r²SCAN+rVV10 predicts that HeAlF3 in Fd-3m has a formation enthalpy of -3.1 eV atom⁻¹.
r2SCAN gives ScCrO3 in R3c a formation enthalpy of -3.1 eV atom⁻¹.
r2SCAN predicts that Ba5Mn2Sn2Te3 in I4/mmm has a formation enthalpy of -1.3 eV atom⁻¹.
r2SCAN predicts that HfIr5Be2 in P4/mmm has a formation enthalpy of -0.7 eV atom⁻¹.
r²SCANh gives trirutile MnSb2O6 a formation enthalpy of -1.7 eV atom⁻¹.
r²SCAN+U+rVV10 gives SrLaFeO4 in I4mm a formation enthalpy of -2.9 eV atom⁻¹.
r2SCAN gives Lu6NiIn2 in Immm (spin polarization neglected) a formation enthalpy of -0.4 eV atom⁻¹.
r²SCAN+rVV10 gives Cs2NiO2 in I4/mmm a formation enthalpy of -1.3 eV atom⁻¹.
r2SCAN gives K2AgSbS4 in I-4 a formation enthalpy of -0.8 eV atom⁻¹.
r²SCAN+U gives K4Fe13O21 in C2/m a formation enthalpy of -1.7 eV atom⁻¹.
r2SCAN gives SrAcAsTe in R3m a formation enthalpy of -1.9 eV atom⁻¹.
r2SCAN predicts that Tl2Sr2CaCu2O8 in I4/mmm has a formation enthalpy of -1.7 eV atom⁻¹.
r2SCAN gives ScOsC2 in Cmcm a formation enthalpy of -0.1 eV atom⁻¹.
r²SCAN+rVV10 predicts that TaO2Cl in Cmmm has a formation enthalpy of -2.7 eV atom⁻¹.
PBE predicts that CsPdSb in P4/nmm has a formation enthalpy of -0.4 eV atom⁻¹.
r2SCAN predicts that Ca2ZnBi2 in Pmma has a formation enthalpy of -0.8 eV atom⁻¹.
r²SCAN+U predicts that Ni3O4 in I4/mmm has a formation enthalpy of -0.9 eV atom⁻¹.
r²SCAN+rVV10 gives SrYAgS3 in C2/m a formation enthalpy of -1.9 eV atom⁻¹.
HSE06 predicts that NaLi2PS4 in P-42m has a formation enthalpy of -1.0 eV atom⁻¹.
PBE gives NaCoCrF6 in Pc a formation enthalpy of -2.4 eV atom⁻¹.
r2SCAN gives AlPO4 in C2/m (spin polarization neglected) a formation enthalpy of -2.8 eV atom⁻¹. In the lab, AlPO4 (phase not stated) shows a formation enthalpy of -1733 kJ/mol (298 K).
PBE gives FePtSn in Amm2 a formation enthalpy of -0.1 eV atom⁻¹.
r2SCAN gives NaPt2Zn3 in P6/mmm a formation enthalpy of -0.5 eV atom⁻¹.
rev-vdW-DF2 predicts that As2O2S in Pmn21 has a formation enthalpy of -0.8 eV atom⁻¹.
r²SCAN+U+rVV10 predicts that MnTcI6 in P312 has a formation enthalpy of -0.5 eV atom⁻¹.
r2SCAN gives MnAgZn in Pnma a formation enthalpy of 0.0 eV atom⁻¹.
PBE predicts that CaNiGa2 in Cmcm has a formation enthalpy of -0.5 eV atom⁻¹.
r²SCAN+U+rVV10 gives CrOF2 in Cc a formation enthalpy of -2.4 eV atom⁻¹.
rev-vdW-DF2 predicts that S3O4Cl4 in P1 has a formation enthalpy of -0.7 eV atom⁻¹.
r2SCAN predicts that LiZnIn3P4 in P-4m2 has a formation enthalpy of -0.4 eV atom⁻¹.
PBE predicts that Cs3OI in P6_3/mmc has a formation enthalpy of -1.3 eV atom⁻¹.
r²SCAN+U predicts that Li3MnFe3O8 in R-3m has a formation enthalpy of -1.9 eV atom⁻¹.